r2SCANh gives Zn2AlO2N [Cmc21] a calculated bandgap of 3.11 eV.